First-principles data

When Si₅C₃ [R3m] is calculated with DFT (r2SCAN), the electronic DOS in a window of about ±0.2 eV centered on the Fermi energy is 0.152 states/eV per atom.

When PdAuAgIn [P4₂/mmc] is calculated with DFT (PBEsol), the electronic DOS in a window of about ±0.2 eV centered on the Fermi energy is 0.358 states/eV per atom.

We ran HSEsol on B₃AlAsSb₃ [R3m] (constrained to the B₃AlPSb₃ lattice) and found that its electronic DOS in a window of about ±0.2 eV centered on the Fermi energy is 0.149 states/eV per atom.

When TiPtTe4 [P-3m1] is calculated with optB88-vdW, the electronic DOS in a window of about ±0.2 eV centered on the Fermi energy is 0.474 states/eV per atom.

When ZrWN₂ [P6̄m2] is calculated with DFT (LDA), the electronic DOS in a window of about ±0.2 eV centered on the Fermi energy is 0.391 states/eV per atom and the mean Fermi velocity ⟨v_F⟩ is 5.867 10⁵ m/s.

When Hf₄AuZn [Cmmm] is calculated with DFT (PBEsol), the electronic DOS in a window of about ±0.2 eV centered on the Fermi energy is 0.561 states/eV per atom, the shear modulus (VRH average) is 60.54 GPa, the modulus of elasticity (Hill average) is 157.7 GPa, the Poisson's ratio (Hill) is 0.302, the longitudinal wave velocity of the polycrystalline aggregate is 3.928 km s⁻¹ and the transverse wave speed c_T in a polycrystalline solid is 2.090 km s⁻¹.

When Ba2CuZnGa2 [P-6m2] is calculated with hybrid DFT (HSE06), the electronic DOS in a window of about ±0.2 eV centered on the Fermi energy is 0.755 states/eV per atom.

When In3Se2S2 [C2/m] (-3% biaxial strain in the (001) plane) is calculated with DFT (PBEsol), the electronic DOS in a window of about ±0.2 eV centered on the Fermi energy is 0.183 states/eV per atom, the strain energy is 14.46 meV atom⁻¹ and the ⟨σ_∥⟩ (tension positive) is -3.443 GPa.

When Hf₂PdSi₂ [Immm] is calculated with DFT (LDA), the electronic DOS in a window of about ±0.2 eV centered on the Fermi energy is 0.534 states/eV per atom.

We ran rVV10 on Ga2Se2Te [R-3m] (-0.5% biaxial strain in the (0001) plane) and found that its electronic DOS in a window of about ±0.2 eV centered on the Fermi energy is 0.318 states/eV per atom, its strain energy is 0.400 meV atom⁻¹ and its ⟨σ_∥⟩ (tension positive) is -0.559 GPa.

We ran OFR2 on Cd2B [P-3m1] (on the lattice of Mg2B) and found that its electronic DOS in a window of about ±0.2 eV centered on the Fermi energy is 0.313 states/eV per atom.

We ran DFT (PBEsol) on TaCo₂B₄ [Immm] and found that its electronic DOS in a window of about ±0.2 eV centered on the Fermi energy is 0.277 states/eV per atom, its shear modulus (VRH average) is 207.8 GPa, its modulus of elasticity (Hill average) is 511.5 GPa, its Poisson's ratio (Hill) is 0.231, its longitudinal wave velocity of the polycrystalline aggregate is 7.783 km s⁻¹ and its transverse wave speed c_T in a polycrystalline solid is 4.605 km s⁻¹.

We ran DFT (LDA) on AuNiS2 [R-3m] and found that its electronic DOS in a window of about ±0.2 eV centered on the Fermi energy is 0.599 states/eV per atom and its mean Fermi velocity ⟨v_F⟩ is 3.943 10⁵ m/s.

We ran r2SCAN+SOC on HfInSn [Cmcm] and found that its electronic DOS in a window of about ±0.2 eV centered on the Fermi energy is 0.455 states/eV per atom.

When NbCoMo₄ [Cmm2] (constrained to the NbWMo₄ lattice) is calculated with vdW-DF-cx, the electronic DOS in a window of about ±0.2 eV centered on the Fermi energy is 1.045 states/eV per atom, the spin polarization near the Fermi level is -27.31 % and the maximum spin magnetic moment on a single atom is 1.171 μ_B.

When LaTiPt₂Ge₂ [P3̄m1] (constrained to the LaScPt₂Ge₂ lattice) is calculated with DFT (LDA), the electronic DOS in a window of about ±0.2 eV centered on the Fermi energy is 0.676 states/eV per atom.

We ran vdW-DF3-opt2 on A15 Nb₃Au (+1% (110) biaxial strain, out-of-plane dimension fixed) and found that its electronic DOS in a window of about ±0.2 eV centered on the Fermi energy is 1.456 states/eV per atom, its strain energy is 4.478 meV atom⁻¹ and its ⟨σ_∥⟩ (tension positive) is 4.038 GPa.

When TaRhCo₄ [F4̄3m] is calculated with DFT (PBEsol), the electronic DOS in a window of about ±0.2 eV centered on the Fermi energy is 1.616 states/eV per atom, the spin polarization near the Fermi level is -62.57 %, the shear modulus (VRH average) is 101.9 GPa, the modulus of elasticity (Hill average) is 268.9 GPa, the C11 is 379.8 GPa and the C12 is 182.0 GPa.

We ran DFT (LDA) on SrCuSn [P6₃/mmc] (constrained to the SrCuGe lattice) and found that its electronic DOS in a window of about ±0.2 eV centered on the Fermi energy is 0.706 states/eV per atom.

When LaCu₂B₂C [I4/mmm] is calculated with MS-PBEl, the electronic DOS in a window of about ±0.2 eV centered on the Fermi energy is 0.352 states/eV per atom.

We ran DFT (r2SCAN) on BaAg2Si2 [I4/mmm] (+2% biaxial strain in the (110) plane, other dimensions held) and found that its electronic DOS in a window of about ±0.2 eV centered on the Fermi energy is 0.354 states/eV per atom, its strain energy is 8.535 meV atom⁻¹ and its ⟨σ_∥⟩ (tension positive) is 3.001 GPa.

When Ni₅Pb [R32] is calculated with hybrid DFT (HSE06), the electronic DOS in a window of about ±0.2 eV centered on the Fermi energy is 0.311 states/eV per atom, the spin polarization near the Fermi level is -13.55 % and the maximum spin magnetic moment on a single atom is 0.939 μ_B.

When MnSeTe [P3m1] is calculated with optB88-vdW, the electronic DOS in a window of about ±0.2 eV centered on the Fermi energy is 0.502 states/eV per atom, the mean Fermi velocity ⟨v_F⟩ is 3.602 10⁵ m/s, the spin polarization near the Fermi level is 20.38 % and the maximum spin magnetic moment on a single atom is 3.151 μ_B.

We ran hybrid DFT (HSE06) on TaNb2N3 [P4/mmm] and found that its electronic DOS in a window of about ±0.2 eV centered on the Fermi energy is 0.556 states/eV per atom.

When SnCSi [Imm2] (+2.4% biaxial strain in the (001) plane, other dimensions held) is calculated with r2SCAN+SOC, the electronic DOS in a window of about ±0.2 eV centered on the Fermi energy is 0.159 states/eV per atom, the strain energy is 14.86 meV atom⁻¹ and the ⟨σ_∥⟩ (tension positive) is 5.495 GPa.

When Cu2CdSnSTe3 [Cm] (at 2 GPa) is calculated with DFT (PBEsol), the electronic DOS in a window of about ±0.2 eV centered on the Fermi energy is 0.042 states/eV per atom.

When Au₇Ga [Fm3̄m] is calculated with OFR2, the electronic DOS in a window of about ±0.2 eV centered on the Fermi energy is 0.328 states/eV per atom.

When GeHf₃C₃Sn [Pmm2] is calculated with HLE17, the electronic DOS in a window of about ±0.2 eV centered on the Fermi energy is 0.451 states/eV per atom.

When Ti₃Al [Pmmn] is calculated with DFT (LDA), the electronic DOS in a window of about ±0.2 eV centered on the Fermi energy is 0.992 states/eV per atom.

We ran DFT (r2SCAN) on TaVGa₂ [Amm2] (ε_biax = +0.8% in the (001) plane) and found that its electronic DOS in a window of about ±0.2 eV centered on the Fermi energy is 0.324 states/eV per atom and its mean Fermi velocity ⟨v_F⟩ is 3.509 10⁵ m/s.

When HfVSi₂C₄ [P3m1] is calculated with r2SCAN+SOC, the electronic DOS in a window of about ±0.2 eV centered on the Fermi energy is 0.259 states/eV per atom.

When NbWCN [Pmn2₁] is calculated with DFT (LDA), the electronic DOS in a window of about ±0.2 eV centered on the Fermi energy is 0.134 states/eV per atom.